At the r2SCAN level, rhombohedral B₁₃C₂ in No. 166 shows an unscreened Drude ħω_p of 3.23 eV, a minimum unscreened plasma energy over polarizations of 2.68 eV, a lowest bulk plasmon energy of 2.06 eV, a width of the transparent region above the plasmon frequency of 2.23 eV, an opaque-surface solar absorptance α_sol of 65 % and a light transmittance τv of a 10 nm layer of 90 %.
According to r2SCAN, orthorhombic La₂Ga₄Al₃ in No. 64 has an unscreened Drude ħω_p of 3.53 eV, a minimum unscreened plasma energy over polarizations of 2.95 eV, a lowest bulk plasmon energy of 13.62 eV, a localised surface plasmon Q factor (−ε1/ε2) for 633 nm light of 0.23, an opaque-surface solar absorptance α_sol of 34 % and a light transmittance τv of a 10 nm layer of 14 %.
At the r2SCAN level, tetragonal NaNi₄P₃ in No. 123 shows an unscreened Drude ħω_p of 4.68 eV, a minimum unscreened plasma energy over polarizations of 3.39 eV, a lowest bulk plasmon energy of 20.04 eV, a localised surface plasmon Q factor (−ε1/ε2) for 633 nm light of 0.56, an opaque-surface solar absorptance α_sol of 41 % and a light transmittance τv of a 10 nm layer of 47 %.
According to r2SCAN+rVV10, orthorhombic Ba₃Au₃P₂ in No. 63 has an unscreened Drude ħω_p of 1.62 eV, a minimum unscreened plasma energy over polarizations of 0.73 eV, a lowest bulk plasmon energy of 10.73 eV, an onset of interband transitions of 0.38 eV, an opaque-surface solar absorptance α_sol of 61 % and a light transmittance τv of a 10 nm layer of 30 %.
At the r2SCAN level, orthorhombic HfCoIn in No. 63 shows an unscreened Drude ħω_p of 4.31 eV, a minimum unscreened plasma energy over polarizations of 2.41 eV, a lowest bulk plasmon energy of 14.12 eV, an opaque-surface solar absorptance α_sol of 42 %, a light transmittance τv of a 10 nm layer of 23 % and a hyperbolic window width of 0.00 eV.
At the r2SCAN level, trigonal Sc₄CNS₂ in No. 164 shows an unscreened Drude ħω_p of 3.13 eV, a minimum unscreened plasma energy over polarizations of 0.94 eV, a lowest bulk plasmon energy of 1.17 eV, an onset of interband transitions of 0.43 eV, a width of the transparent region above the plasmon frequency of 0.28 eV and an opaque-surface solar absorptance α_sol of 64 %.
At the r2SCAN level, hexagonal Mn₂InC in No. 194 shows an unscreened Drude ħω_p of 2.65 eV, a minimum unscreened plasma energy over polarizations of 2.04 eV, a lowest bulk plasmon energy of 12.30 eV, an opaque-surface solar absorptance α_sol of 46 %, a light transmittance τv of a 10 nm layer of 21 % and a hyperbolic window width of 0.00 eV.
At the r2SCAN level, orthorhombic Sc₆Rh₅Al in No. 71 shows an unscreened Drude ħω_p of 3.16 eV, a minimum unscreened plasma energy over polarizations of 3.09 eV, a lowest bulk plasmon energy of 12.77 eV, a localised surface plasmon Q factor (−ε1/ε2) for 633 nm light of 0.42, an opaque-surface solar absorptance α_sol of 41 % and a light transmittance τv of a 10 nm layer of 47 %.
According to r2SCAN+rVV10, monoclinic Rb₂Te₂Se₃ in No. 12 has an unscreened Drude ħω_p of 3.12 eV, a minimum unscreened plasma energy over polarizations of 0.38 eV, a lowest bulk plasmon energy of 2.97 eV, an onset of interband transitions of 0.31 eV, a width of the transparent region above the plasmon frequency of 0.00 eV and an opaque-surface solar absorptance α_sol of 58 %.
At the r2SCAN level, orthorhombic CaLuNi₂Al₄ in No. 38 shows an unscreened Drude ħω_p of 4.24 eV, a minimum unscreened plasma energy over polarizations of 3.66 eV, a lowest bulk plasmon energy of 14.59 eV, a localised surface plasmon Q factor (−ε1/ε2) for 633 nm light of 0.02, an opaque-surface solar absorptance α_sol of 42 % and a light transmittance τv of a 10 nm layer of 26 %.
According to r2SCAN+U, Sr2CuRuO6 in I4/m has an unscreened Drude ħω_p of 1.48 eV, a minimum unscreened plasma energy over polarizations of 1.30 eV, an opaque-surface solar absorptance α_sol of 73 %, a light transmittance τv of a 10 nm layer of 52 %, a hyperbolic window width of 0.00 eV and an average interband contribution to Im(ε) in the 800–2500 nm range of 2.6.
According to r2SCAN, monoclinic La₃Pd₄Si₂ in No. 12 has an unscreened Drude ħω_p of 2.95 eV, a minimum unscreened plasma energy over polarizations of 2.19 eV, a lowest bulk plasmon energy of 12.01 eV, a localised surface plasmon Q factor (−ε1/ε2) for 633 nm light of 0.03, an opaque-surface solar absorptance α_sol of 47 % and a light transmittance τv of a 10 nm layer of 35 %.